DFT results

r²SCAN run on Ni3In (Pm-3m), spins alternating (111) planes (remark: doubtful: the run may have ended in a false, metastable or unconverged electronic or spin state) finished: average volume per atom = 12.7 Å3/atom
rev-vdW-DF2 run on monoclinic ClPTa (Cm), +1% (001) biaxial strain finished: average volume per atom = 19.1 Å3/atom
HISS run on ZrCoNi6 (P4/mmm) finished: average volume per atom = 12.2 Å3/atom
r²SCAN run on orthorhombic Ir4NiPd (Amm2) finished: average volume per atom = 13.9 Å3/atom